First-principles data

AlN(10$\bar{1}$0) with 1 ML NH$_{2}$ atop surface Al and 1 ML H atop surface N (one per site), band of the wag of NH2 bonded to Al (mixed with the torsion of NH2 bonded to Al; 5 modes per cell) at the reacting site before the step N-H* + MoO2Cl2 → N-MoO2Cl* + HCl, in-plane cell area of 0.9 nm² | r2SCAN+rVV10 (remark: not checked against measurements; less sure, as it couples to atoms that were held) | I$_{IR}$ per cell (E ⊥ surface): 1.6 km/mol